First-principles data

We ran r²SCAN on La$_{2}$Th$_{2}$O$_{7}$ (R$\bar{3}$m, #166) (partner: Al(001), face: (0 0 1)) and found that its r²SCAN adhesion energy per unit area on aluminum (001) is 0.82 J m-2 and its r2SCAN wetting ratio with Al(001) is 0.38.

When Nb2BS (P63/mmc) (partner: Al(001)) is calculated with r²SCAN, the r²SCAN adhesion energy per unit area on aluminum (001) is 0.93 J m-2, the r2SCAN wetting ratio with Al(001) is 0.43 and the γ$_{int}$ with Al(001) (r2SCAN) is 1.52 J m-2.